{"formula": "monoclinic CuF2", "sg": "P21/c", "case": "(001) surface, 9.4 Å film", "xc": "RPBE", "remark": "doubtful: it includes the strain energy of another functional's geometry", "specific surface energy [J m⁻²]": 0.33}
{"formula": "Li1 Na1 Nb2 O6", "sg": "R3", "case": "neutral lithium-on-niobium antisite defect (site 2 of 2), 40-atom simulation cell", "xc": "GGA-PBE", "calculated widest gap in the density of states around E_F [eV]": 2.947, "calculated ε(lowest unoccupied) − ε(highest occupied) [eV]": 0.000}
{"formula": "Al2 In1 O6 Sc1", "sg": "R3", "case": "neutral vacancy on the indium sublattice, 40-atom simulation cell", "xc": "GGA-PBEsol", "mean outward relaxation of the nearest neighbours around the defect [angstrom]": 0.133, "maximum host-atom displacement [angstrom]": 0.183}
{"formula": "Si5 Sn3", "sg": "P-43m", "xc": "PET-OMat-S (machine-learned potential)", "ΔH_f [eV atom⁻¹]": 0.15}